Calculated properties

Calculations on cubic dicalcium germanide (+1.5% biaxial strain in the (001) plane, other dimensions held) with GGA-PBEsol yield a calculated Eg^dir of 0.502 eV.